Calculated properties

crystal & symmetry & system & theory & remark & isotropic HFCC of magnesium-25 [MHz] & ²⁵Mg axial hyperfine parameter b (A∥ = a + 2b) [MHz] \\
\hline
cubic magnesium oxide & Fm-3m & O_{i} center, charge -1, spin 1/2, about D3d symmetry, nucleus: Mg with 6 O at 1.85 to 2.25 Å, 1.85 Å from the atom with the most spin, mean of 6 alike & PBEsol on HSE06 geometries & this charge is never the stable one; the isotropic part lacks core polarization & 2.88 & -0.22 \\